## a-Ga2O3, O atom (bonded to 3 Ga; 3.27 Å from the defect) at interstitial H (charge -1; as a hydroxyl; nearest metals Ga at 2.3 Å, Ga at 2.5 Å, Ga at 2.6 Å, Ga at 2.9 Å and Ga at 3.2 Å)
LAK on r2SCAN geometries results
remark: such values missed their lab check; a learned potential made the glass; metals trap two of the electrons, and in HSE06 such forms are almost never as stable as charge +1; includes a lasting rearrangement of the glass
¹⁷O quadrupolar coupling constant C_Q: 5.43 MHz